DFT results

baddeleyite-type hafnium dioxide, complex of nitrogen at the oxygen position and magnesium at the hafnium position (N_O–Mg_Hf), charge 0, at a 3-fold site of O, C1 symmetry, local vibrational mode: the only one, mainly a stretch of O-N
functional: RPBE at r²SCAN's lattice
remark: its lab check passed, but had no case like this
harmonic wavenumber: 1021 cm-1

gas-phase reaction TeH(SiMe3) → TeH + SiMe3
functional: a collision-limit estimate on ωB97M-V//PBE0-D3(BJ)
remark: not checked against measurements; spin-orbit coupling is treated only roughly
log10 of an upper bound on the high-pressure rate constant in s⁻¹ (200 °C): -14.2
log10 of an upper bound on the high-pressure rate constant in s⁻¹ (300 °C): -8.8
log10 of an upper bound on the high-pressure rate constant in s⁻¹ (400 °C): -5.0

cubic diamond (carbon), iodine at a substitutional site (I_C), charge state +1, free-carrier scattering neglected, defect concentration 1 × 10²⁰ cm⁻³
functional: r²SCAN + T-matrix and Boltzmann transport
remark: this method missed its lab check on dopants that give free carriers
lattice thermal conductivity at 200 K: 493 W/(m K)
lattice thermal conductivity at 400 K: 329 W/(m K)
lattice thermal conductivity at 600 K: 311 W/(m K)

BOC(CH₃)(CHC(CH₃)(O))* → acac* + B* on the Mo(110) surface, acac: acetylacetonate
functional: optB88-vdW//rev-vdW-DF2
remark: not checked against measurements
reaction energy (each species adsorbed separately): -0.27 eV